Computed values

## rock-salt barium sulfide(001) surface [#225], t_film = 16.1 Å
DFT (r2SCAN) results
theoretical smallest direct gap: 2.428 eV
measured: bulk BaS (NaCl type, Fm-3m): smallest direct gap 3.94 eV (single crystal, 2 K, direct gap at X point)

## orthorhombic C3Ge2Si3(110) surface [#42], t_film = 9.5 Å
DFT (PBE) results
remark: doubtful: the gap is so narrow that the bands may be crossed or inverted
theoretical smallest direct gap: 0.325 eV

## Mg3Zn2O5 [Immm], (010) surface, 6.4 Å film
DFT (PBEsol) results
theoretical smallest direct gap: 2.400 eV

## ZrHfO4 [I-4m2], (100) surface, 8.0 Å film
hybrid DFT (HSE06) results
theoretical smallest direct gap: 5.898 eV